Calculations on Sc2VPO8 (space group P2/c) (superlattice period 2 + 2) with PBEsol yield a reciprocal of the direction-averaged inverse hole effective mass of 3.145 mₑ. With HSE06, we obtain for potassium copper carbide (KCuC2) (space group P4/mmm) a reciprocal of the direction-averaged inverse hole effective mass of 1.049 mₑ.